{"formula": "ZnTe", "case": "(101̄0) surface slab, ~7 Å thick, outermost Te replaced by Se", "xc": "PBEsol+D3", "electron affinity (EA) [eV]": 3.6}
{"formula": "InGaAl2N4", "sg": "P-42m", "case": "Hg substituting for Al, 1 in 8", "xc": "r²SCAN", "substitution energy [eV]": 6.8}
{"formula": "In2SeS", "sg": "P3m1", "xc": "PBE+D3(BJ)", "volume per atom [Å³ per atom]": 27}
{"formula": "HfNbC₂(110)", "sg": "P4/mmm", "case": "4.6-Å-thick slab", "xc": "GGA-PBE", "surface energy γ [J m⁻²]": 1.7}
{"formula": "V₅B₂Si T2 phase", "case": "substitutional chlorine impurity at the boron site (Cl_B), Cl doping level: 12.5%", "xc": "r²SCAN", "a-axis length [Å]": 5.807, "lattice parameter c [Å]": 10.68, "average nearest-neighbor distance at the doped site [Å]": 2.315, "volume change per atom [%]": 1.427}
{"formula": "Mg₂AuCd(110)", "sg": "Fm3̄m", "case": "7.1-Å-thick slab", "xc": "MACE-MPA-0 (machine-learned potential)", "surface energy γ [J m⁻²]": 0.6}
{"formula": "Ga₂Al₂P₃As(010)", "sg": "Cm", "case": "5.9-Å-thick slab", "xc": "r²SCAN", "ionisation energy [eV]": 5.7}
{"formula": "TaMoN₂", "sg": "P3̄m1", "case": "substitutional tin impurity at the molybdenum site (SnMo), 1 of 9 replaced", "xc": "GGA-PBEsol", "electronic DOS in a window of about ±0.4 eV centered on the Fermi energy [states/eV per atom]": 0.328}
{"formula": "LaCuSb₂(100)", "sg": "P4/nmm", "case": "4.3-Å-thick slab", "xc": "PBE+D3", "remark": "doubtful: it includes the strain energy of another functional's geometry", "surface energy γ [J m⁻²]": 1.0}
{"formula": "Rb₂TeBr₃Cl₃", "sg": "Fmm2", "xc": "DFT-LDA", "remark": "doubtful: the cell and its end members may not have kept one structure", "mixing energy relative to Rb₂TeCl₆ and Rb₂TeBr₆ in the Fm3̄m structure [meV/atom]": 5.140}
{"formula": "TiNbSiGe(010)", "sg": "Cm", "case": "9.1-Å-thick slab", "xc": "GGA-PBE", "mean distance to the closest neighbouring atom [Å]": 2.584, "distance between the top and bottom atomic planes of the slab [Å]": 7.590, "smallest interatomic separation [Å]": 2.501}
{"formula": "VNbO₄", "sg": "Imm2", "case": "substitutional nitrogen impurity at the oxygen site (N_O) (next to 1 Nb and 1 V), N doping level: 25%", "xc": "GGA-PBEsol", "a-axis length [Å]": 3.736, "lattice parameter b [Å]": 5.913, "lattice parameter c [Å]": 9.256, "avg. dopant–NN distance (2 neighbors) [Å]": 1.791, "volume change per atom [%]": -3.025}